Calculated properties

* SrAl$_2$O$_7$B$_2$ [#167], (01$\bar{1}$8) facet, terminated by O over Al: DFT-r2SCAN O surface-atom displacement along the outward normal, referenced to the slab center 0.13 Å
* Y$_2$TeSe$_2$ [#71], Zr incorporated on the Y sublattice (Zr$_{\mathrm{Y}}$): r2SCAN+rVV10 with HSE06 band edges (remark: further charges may be stable) number of unpaired spins in charge state +1 0.00, number of unpaired spins in charge state 0 1
* C$_{10}$H$_{12}$Br$_{10}$S$_8$ [#2], (0 0 1) facet, terminated by H over H and C: r2SCAN+rVV10 H surface-atom displacement along the outward normal, referenced to the slab center 0.04 Å
* V$_{10}$Si$_6$C [#162], (0001) facet, terminated by V$_3$Si$_3$ over V$_2$C: DFT-r2SCAN work function 4.4 eV